| formula | symmetry | functional | valence-band spin-splitting energy [meV] | linear-in-k valence-band spin-splitting parameter [eV Å] | conduction-band spin splitting Δ_c [meV] | coefficient α of the linear-in-k spin splitting in the conduction band [eV Å] |
|---|---|---|---|---|---|---|
| CdBi₂O₄ | I4₁/amd, tetragonal | r²SCAN + spin-orbit coupling | 0.00 | 0.00 | 0.00 | 0.00 |
| K3GaO3 | C2/m | r²SCAN + spin-orbit coupling | 0.00 | 0.00 | 0.00 | 0.00 |